Simulation summary

Formula	Symmetry	Case	Functional	Remark	Result
pristine InP(110)	-	reaction H2O(g) → OH* + H* (dissociative adsorption; OH goes to the In atom and H to the P atom) at two top atoms that face each other across a trough (bare In and bare P), calculated in a cell of 1.47 square nanometers	r2SCAN+rVV10	charges from the smooth valence density	summed Bader charge of the atoms from the gas phase at the TS -0.51 e; total Bader charge of the incoming gas-phase atoms with the products adsorbed -1.05 e
Si(111) with each topmost Si atom capped by a single OH group	-	band of the Si-O stretch of OH bonded to Si (4 modes per cell) at the reacting site after the step O-H* + SiMe3(NMe2) → O-SiMe3* + HNMe2, cell covering 1.2 square nanometres	DFT (PBEsol)	an idealized termination; the product may have lower forms	average length of the bonds undergoing the stretching vibration 1.684 Å
gaseous GeMe3(NEtMe)	-	name: (ethylmethylamino)trimethylgermane	binary-encounter-Bethe (BEB) theory on G0W0 levels//ωB97X-D3(BJ)	not checked against measurements	electron energy at the ionization cross section maximum 70 eV
amorphous oxide of Ga and Zn in the atomic ratio 2:1	-	O atom (bonded to 2 Ga and 1 Zn; 2.86 Å from the defect) at an O vacancy (charge +2; the missing O was bonded to 2 Ga and 1 Zn; nearest metals Zn at 2.2 Å, Ga at 2.9 Å, Ga at 3.4 Å, Ga at 3.4 Å and Zn at 3.4 Å)	HSE06 on r2SCAN geometries	such values missed their lab check; a learned potential made the glass; includes a lasting rearrangement of the glass; the sign means little, as η is near 1	¹⁷O quadrupole coupling constant (C_Q) 4.04 MHz
sinoite (Si₂N₂O)	-	N vacancy, charge state +3	r2SCAN meta-GGA	metastable, as the same atoms form a lower defect; a lower, rearranged state exists	atoms-in-molecules (AIM) charge of one oxygen atom 4.6 Å from the defect's center -1.66 e
clean MgO(100) surface	-	ordered monolayer of the alcohol C10H5F17O (R-OH → RO* + H*, R = 1H,1H,2H,2H-perfluorodecyl, H* on a surface anion), grafting density 3.25 molecules/nm², 2 per simulation cell	rev-vdW-DF2	this kind of calculation missed its lab check; protons moved, so the layer isn't quite the equation's product	adlayer thickness from the outermost atom of the uncoated surface to that of the adsorbates, disregarding hydrogen 13.5 Å
MgZn₇Se₈	F4̄3m	Ag interstitial, ordered phase of the alloy	DD-RSH-CAM + a hydrogenic model with r2SCAN's band mass	a lower state may be missing; less sure for a partly filled d or f shell; this method missed its lab check	trap level Et − Ev (0/+1) 3.18 eV; trap depth Ec − Et (0/+1) 0.02 eV
gas-phase ion-pair formation e⁻ + AsMe2(tBu) → AsMe(tBu)⁺ + CH3⁻ + e⁻	-	-	PBE0-D3(BJ)//ωB97X-D3(BJ)	not checked against measurements	reaction threshold energy from thermochemistry at 0 K 10.03 eV
monoclinic HfO₂	-	S–W complex (S_O–W_Hf), charge +1, spin 1/2, on the O site with 4 Hf at a mean 2.20 Å, about C1 symmetry, nucleus: Hf with 7 O at 2.03 to 2.25 Å, 3.27 Å from the atom with the most spin, mean of 2 alike	DD-PBE0 on HSE06 geometries	-	local spin population from Voronoi analysis 0.006 electrons
HfZrO₄	P1̄	substitutional Fe impurity at the Hf site, ordered phase of the alloy	DD-RSH-CAM	this charge state isn't settled	minimum Fe–O interatomic distance in charge state 0 2.00 Å; displacement of Fe from the lattice site in charge state 0 0.13 Å; minimum Fe–O interatomic distance in charge state -1 1.95 Å; displacement of Fe from the lattice site in charge state -1 0.13 Å; minimum Fe–O interatomic distance in charge state -2 2.08 Å; displacement of Fe from the lattice site in charge state -2 0.08 Å
dissociation of adsorbed H₂O₂ into 2 adsorbed OH on Mo(110) with 1.8 preadsorbed CH₂CHCHCH₂ per nm²	-	1.12 nm² of surface per periodic cell	harmonic transition-state theory on rev-vdW-DF2	this method missed its lab check on clean surfaces' barriers; the layer has a lower arrangement that the search missed; a lower path, on which other bonds change too, may exist; no saddle, as the path falls straight to the products; may be too fast, as any rise to the separated fragments isn't counted; a reactant or product has no intact minimum	log10(k_rev/s⁻¹) at 300 °C, per site at unit coverages -31.4
intermediate in the aqueous cleavage of the Si-O bond of Si(OH)3-OSi(CH3)3 (a cluster model of a silylated oxide or low-k film) by HF2⁻	-	3 further explicit waters, etchant at 1 mol/L, associative path; at this point: adduct	ωB97M-V/SMD//B3LYP-D4	-	Wiberg bond index of the Si–O bond to the leaving group 0.42; intrinsic atomic orbital (IAO) charge on the Si center 1.91 e; partial charge on the leaving oxygen from intrinsic atomic orbital analysis -0.86 e; Wiberg bond index (WBI) for the new Si-F bond 0.50
missing O atom with H added, near the boundary of amorphous ZrO₂ on amorphous Al₂O₃	-	1.9 angstroms inside the Al₂O₃ (amorphous) from interface 1	TASK	one site in one model; a metastable level in HSE06; the passivant doesn't stay bonded at the defect; the same calculation in HSE06 missed its lab check	(+2/+1) charge transition level above the a-ZrO₂ VBM 0.79 eV
amorphous oxide of In and Ga in the atomic ratio 2:1	-	O atom (bonded to 3 In and 1 Ga; 3.20 Å from the defect) at an O vacancy holding one H (charge +1; as H on metal; the missing O was bonded to 2 In and 1 Ga; nearest metals In at 1.9 Å, Ga at 2.0 Å, In at 2.5 Å, In at 3.4 Å and In at 3.4 Å)	r2SCAN meta-GGA	such values missed their lab check; a learned potential made the glass	¹⁷O quadrupole coupling constant (C_Q) 4.41 MHz; asymmetry parameter of the nuclear quadrupole interaction 0.63
clean RuAl(110) surface	-	ordered monolayer of the alkyne C14H26 (R-C≡CH → RCC* + ½ H2, R = dodecyl), grafting density 3.19 molecules/nm², 2 per simulation cell	rev-vdW-DF2	this kind of calculation missed its lab check; r2SCAN+rVV10's magnetism here may be an artefact; such changes were mostly too negative	work function change upon coating -1.06 eV
3C-SiC	F4̄3m	B–H complex (B_C–Hᵢ), 3C polytype, charge 0, C2v symmetry, local vibrational mode: the 2nd highest of 3, a bend or wag of H across its bond to B	r2SCAN meta-GGA	-	change in harmonic wavenumber upon deuteration at the defect's H site -423.2 cm⁻¹; H/D wavenumber ratio in the harmonic approximation on deuteration of the defect 1.374
wurtzite GaN	P6₃mc	Al–vacancy complex (Al_Ga–V_N), N↑ − N↓ equivalent to 0 μB at q = +3 and 1 μB at q = +2	HISS	one charge is never the lowest (negative U); the pair isn't bound at some charges; such barriers missed their lab check, and real ones can be far lower	Marcus barrier for electron capture in charge state +3 0.91 eV; height of the crossing point above the initial-state minimum in the configuration coordinate diagram, hole capture at q = +2 0.00 eV; hole capture barrier from Marcus theory (initial charge state +2) 0.00 eV
single Ti adatom on monolayer h-BN under 1.5% of biaxial tension	-	-	HSE06//r2SCAN+rVV10	the same calculation in r2SCAN+rVV10 missed its lab check on barriers	adatom migration barrier for hopping in the most favourable direction 0.186 eV
zinc-blende GeSi	-	substitutional P impurity at the Ge site, modeled as ordered, charge state q = +1	HSE06 (partly with r2SCAN force constants) + T-matrix	not checked against measurements; the real, disordered material conducts heat much less well	lowest resonant phonon-scattering frequency, sharp or broad, from the scattering phase shifts 4.8 THz
capture of a free electron by vapor-phase LaCl₂(NiPr₂) with dissociation to LaCl₂⁻ + NiPr₂	-	-	r2SCAN-D4//ωB97X-D3(BJ)	not checked against measurements	reaction threshold energy from thermochemistry at 0 K 2.33 eV
tetragonal P42/nmc ZrO₂ with Si and Ti substituting 3.12% and 3.12% of the cations, respectively	-	stress-free, Zr₃₀SiTiO₆₄ SQS supercell, one configuration	DFT (PBEsol)	not checked against measurements	mean optical dielectric constant 5.54
a-Al₂O₃ on bixbyite-type In₂O₃(001)	-	added Cl atom (bonded to 2 Al at 2.19 to 2.43 Å with an angle of 116°; 2.1 Å into the amorphous Al2O3 from the interface) at an O vacancy with added Cl (charge +1; 2.1 Å into the amorphous Al2O3 from the interface) in a stack	r2SCAN ΔSCF on HSE06 geometries	atoms' shifts narrowly missed their lab check; one small model of the interface; includes a wider rearrangement of the stack	core-level Cl 2p3/2 binding energy (from the valence band maximum of bixbyite In2O3, calibrated to one measured line) 197.19 eV
amorphous SiO₂ surface bearing 4.1 OH per square nanometre	-	etch step (*O)SiF3 + HF(g) + NH3(g) → *OH + NH3(g) + SiF4(g) (HF breaking the last Si-O back bond, with NH3 as the proton's relay; once the site has reacted with 2 HF), initial bond lengths at one Si site: Si–F 1.57, 1.57, 1.57 Å, Si–O 1.59 Å, cell area 1.45 nm²	r2SCAN+rVV10	not checked against measurements; one patch of a glass that a learned potential made; one site of one small amorphous model; the surface is metastable, as it has a lower form	desorption energy of the two gaseous products together 1.03 eV
gaseous Ti(OtBu)4⁻	-	doublet, anion of: tetrakis(tert-butoxo)titanium	ωB97X-D3(BJ)	-	center-to-ligand Ti-O separation 1.918 Å; min ∠O-Ti-O 108 deg; maximum bond angle θ(O-Ti-O) 110 deg